Crystal, Case, Functional, Remark, Result
Pca2_1 HfO₂ (110) slab in vacuum (8 cation layers), "polar c axis, 1 NH substituting for O per face in a 36 Å² surface cell", one-shot HSE06 on r2SCAN+rVV10 orbitals and geometries, not checked against measurements; sensitive to the arrangement of H; the k-mesh can miss a band edge, "electron affinity (EA) based on the bulk conduction band edge, averaged over the top and bottom surfaces 0.63 eV"
Pca2_1 Hf₀.₅Zr₀.₅O₂ (001) slab in vacuum (8 cation layers), "polarization along c, alternating Hf and Zr planes, 1 F⁻ adsorbed on the positive surface and as many O replaced by F on the negative surface per 26 Å² cell", one-shot HSE06 on r2SCAN+rVV10 orbitals and geometries, not checked against measurements; the k-mesh can miss a band edge, electron affinity from the bulk CBM at the positive polar surface 1.72 eV; bulk-based EA of the negatively polarized surface 2.50 eV